rev-vdW-DF2 predicts that the surface reaction Rh(PF3)(ads) → Rh(ads) + PF3(ads) on Rh(111) (P precoverage 6.0 nm⁻²) (1.01 nm² of surface per periodic cell) (remark: this method missed its lab check on clean surfaces' barriers; the barrier may be too high, as the path starts above the reactants' lowest state; the clean surface's value is doubtful) has a transition-state destabilisation relative to the clean surface, both energies referenced to the gas (positive = less stable) of -0.49 eV.
RPBE//rev-vdW-DF2 gives Br loss from MoBr4* to give MoBr3* and Br* on the Si-terminated (110) facet of Mo3Si already carrying 8.9 Si adatoms per nm² (1.35 nm² of surface per periodic cell) (remark: the saddle has no imaginary mode on a rigid slab; the clean surface was searched harder than the layer) a transition-state destabilisation relative to the clean surface, both energies referenced to the gas (positive = less stable) of 0.63 eV.
rev-vdW-DF2 predicts that the reaction Ru(C2H5)Cp(CO)2* → Ru(C2H5)(CO)2* + (Cp)* on Ru(0001) precovered with 10.1 H per nm² (1.59 nm² of surface per periodic cell) (remark: this method missed its lab check on clean surfaces' barriers; the barrier may be too high, as the path starts above the reactants' lowest state; the search may have missed a lower arrangement of the layer; DFT didn't follow the whole path; the clean surface's value is doubtful) has a transition-state destabilisation relative to the clean surface, both energies referenced to the gas (positive = less stable) of 1.14 eV.
r2SCAN+rVV10//rev-vdW-DF2 gives *MoOF4 → *MoF4 + *O on Mo(110) predosed with zinc to 14.3 atoms nm⁻² (1.12 nm² of surface per periodic cell) (remark: the same calculation in rev-vdW-DF2 missed its lab check on clean surfaces' barriers; DFT didn't follow the whole path; it binds differently on the clean surface) a transition-state destabilisation relative to the clean surface, both energies referenced to the gas (positive = less stable) of 3.85 eV.
r2SCAN+rVV10//rev-vdW-DF2 gives the reaction Ir(MeCp)(cod)* → Ir(cyclo[C(CH2)CHCHCHCH])(cod)* + H* on Ir(211) precovered with 1.1 (MeCp) per nm² (1.82 nm² cell, cod: 1,5-cyclooctadiene) (remark: the same calculation in rev-vdW-DF2 missed its lab check on clean surfaces' barriers; it binds differently on the clean surface) a transition-state destabilisation relative to the clean surface, both energies referenced to the gas (positive = less stable) of 0.51 eV.
rev-vdW-DF2 gives SiH3N(CH3)2* → SiH2N(CH3)2* + H* on Si-terminated IrSi(011) (b < a < c) with 7.6 Si nm⁻² preadsorbed (1.57 nm² of surface per periodic cell) (remark: this method missed its lab check on clean surfaces' barriers; the clean surface's value is doubtful) a transition-state destabilisation relative to the clean surface, both energies referenced to the gas (positive = less stable) of 0.72 eV.
rev-vdW-DF2 predicts that WOF4* → WOF3* + F* on Si-terminated tetragonal WSi2(112) with 14.5 F/nm² preadsorbed (1.24 nm² of surface per periodic cell) (remark: this method missed its lab check on clean surfaces' barriers; the layer has a lower arrangement that the search missed; the surface itself rearranges; the layer rearranges into a higher form than its reference, and a lower one may exist; may include a further rebuilding of the surface; it binds differently on the clean surface; the clean surface's value is doubtful) has a transition-state destabilisation relative to the clean surface, both energies referenced to the gas (positive = less stable) of 1.99 eV.
r2SCAN+rVV10//rev-vdW-DF2 predicts that the reaction Ti(N(CH3)2)2Cl2* → Ti(N(CH3)2)2Cl* + Cl* on Al-terminated Al3Ti(110) precovered with 5.0 C2H5 per nm² (1.4 nm² cell) (remark: the same calculation in rev-vdW-DF2 missed its lab check on clean surfaces' barriers; only an estimate, as no saddle converged; it binds differently on the clean surface) has a transition-state destabilisation relative to the clean surface, both energies referenced to the gas (positive = less stable) of 1.97 eV.
RPBE//rev-vdW-DF2 predicts that the reaction Ti(N(CH3)2)3(Cp)* → Ti(N(CH3)2)2(Cp)* + N(CH3)2* on Si-terminated C54-TiSi2(111) precovered with 8.8 Cl per nm² (1.82 nm² cell) (remark: the surface itself rearranges; counts from the reactant's rearranged layer; the top may be too high, as its layer is in a higher form than the reactant's; may include a further rebuilding of the surface; it binds differently on the clean surface) has a transition-state destabilisation relative to the clean surface, both energies referenced to the gas (positive = less stable) of 1.75 eV.
RPBE//rev-vdW-DF2 gives Si3H8* → SiH3SiHSiH3* + H* over Si-terminated TaSi2(10-12) in the presence of 7.9 CH3O per nm² (1.53 nm² of surface per periodic cell) (remark: the layer has a lower arrangement that the search missed; the surface itself rearranges; counts from the reactant's rearranged layer; the top may be too high, as its layer is in a higher form than the reactant's; the search may have missed a lower arrangement of the layer; may include a further rebuilding of the surface; getting through the layer probably has a higher barrier; only an estimate, as no saddle converged; it binds differently on the clean surface; further bonds break past the saddle) a transition-state destabilisation relative to the clean surface, both energies referenced to the gas (positive = less stable) of 2.67 eV.
optB88-vdW//rev-vdW-DF2 gives the reaction SiH3N(CH3)2* → SiH2N(CH3)2* + H* on Ni/Si-terminated NiSi(111) precovered with 6.9 Cl per nm² (1.16 nm² cell) (remark: the same calculation in rev-vdW-DF2 missed its lab check on clean surfaces' barriers; the surface itself rearranges; the layer rearranges into a higher form than its reference, and a lower one may exist; the clean surface's value is doubtful; it binds differently on the clean surface) a transition-state destabilisation relative to the clean surface, both energies referenced to the gas (positive = less stable) of 1.53 eV.
RPBE//rev-vdW-DF2 predicts that the splitting of SiH3CH3* into CH3* and SiH3* on the silicon-terminated (10-12) face of NbSi2 already carrying 16.3 adsorbed fluorine atoms per square nanometer (1.53 nm² of surface per periodic cell) (remark: the layer has a lower arrangement that the search missed; the surface itself rearranges; the layer rearranges into a higher form than its reference, and a lower one may exist; may include a further rebuilding of the surface; a lower path, on which other bonds change too, may exist; the clean surface was searched harder than the layer; it binds differently on the clean surface) has a transition-state destabilisation relative to the clean surface, both energies referenced to the gas (positive = less stable) of 4.02 eV.